Calculated properties

vanadium iron silicide (V₄Fe₂Si₅) (Ibam, #72) | r2SCAN | μ0M 0.43 T | spin polarization of the density of states at the Fermi level -19 %
silver arsenide (Ag₂As₃) (C2/m, #12), electron carriers | HSE06+SOC | thermopower S with 1e+18 carriers/cm³ at 600 K -551 μV K⁻¹ | thermopower S with 1e+19 carriers/cm³ at 600 K -358 μV K⁻¹ | thermopower S with 1e+20 carriers/cm³ at 600 K -177 μV K⁻¹ | thermopower S with 1e+21 carriers/cm³ at 600 K -46 μV K⁻¹
Engel's salt (KMgH₉C₂O₁₀), electron carriers | r²SCAN+SOC | thermopower S with 1e+18 carriers/cm³ at 900 K -569 μV K⁻¹ | thermopower S with 1e+19 carriers/cm³ at 900 K -372 μV K⁻¹ | thermopower S with 1e+20 carriers/cm³ at 900 K -185 μV K⁻¹ | thermopower S with 1e+21 carriers/cm³ at 900 K -49 μV K⁻¹
Ba₂Y₃Si₂O₈F₅ (Pba2, #32), calculated at 300 K | r2SCAN | size of cubic forces relative to harmonic forces in per cent for classical thermal motion 15 | percent 4-phonon contribution to τ⁻¹ of heat-carrying phonons 11 | percentage of κ_lat carried by phonon coherences 32